Simulation summary

We ran HSE06 on a neutral vacancy on the F sublattice (VF) (site 1 of 3) in monoclinic MgInF5 [C2/c] (supercell size: 28 atoms) and found that its computed width of the largest electronic gap close to EF is 4.154 eV, its computed gap between the highest occupied and lowest unoccupied levels is 1.320 eV and its M_tot per cell is 1 μB. When the (1 1 0) face of orthorhombic NaO (sodium peroxide) [Cmce] (6.4 Å thick) is calculated with HSE06, the computed direct band gap is 3.252 eV.